r2SCAN+rVV10 predicts that Pnma SrCO3(101) on Pbca HfO2(010) has a work of separation of 1.56 J/m², a shortest distance across of 2.19 Å and an interface dipole of -2.22 eV.
r2SCAN+rVV10 gives rutile-structured SiO2(110) covered by Zn(0001) (remark: this method failed a lab check: a work of adhesion's change between two substrates) a work of separation of 0.460 J/m², a work of adhesion (at most twice the metal's surface energy) of 0.455 J/m² and a contact angle of 102 degrees.
r2SCAN+rVV10 predicts that F-43m BAs(111)B on R-3m RbLuS2(0001) has a work of separation of 0.477 J/m² and a shortest distance across of 3.49 Å.
r2SCAN+rVV10 gives the ScPt(110)/KH(110) interface (remark: this method failed a lab check: work of separation) a work of separation of 0.930 J/m².
r2SCAN+rVV10 gives the ZrSe3(001)/Si(110) interface a work of separation of 0.797 J/m², a shortest distance across of 2.44 Å and an interface dipole of 0.0777 eV.
r2SCAN+rVV10 gives the MoGe2(100)/BPO4(100) interface (remark: this method failed a lab check: work of separation) a work of separation of 0.175 J/m².
r2SCAN+rVV10 predicts that R-3m GeSb2Te4(0001) on P63/mmc MoSe2(0001) has a work of separation of 0.272 J/m², a shortest distance across of 3.67 Å and an interface dipole of -0.0366 eV.
r2SCAN+rVV10 gives the CuGaO2(01-12)/GaAs(110) interface a work of separation of 0.469 J/m², a shortest distance across of 2.10 Å and an interface dipole of -0.165 eV.